{"formula": "orthorhombic Pt2Nb3Hf3", "sg": "Pmm2", "case": "uniaxially strained by -3% along [010]", "xc": "AM05", "density of states within about 0.2 eV of the Fermi level [states/eV per atom]": 0.646}
{"formula": "CsCl-type neptunium monotelluride", "xc": "PBEsol+D3(BJ)", "density of states within about 0.2 eV of the Fermi level [states/eV per atom]": 2.997, "mean Fermi velocity [10⁵ m/s]": 1.202, "spin polarisation near the Fermi level [%]": 87.07, "shear modulus (Hill average) [GPa]": 53.97, "Young's modulus (Hill average) [GPa]": 134.9, "elastic constant C11 [GPa]": 141.6}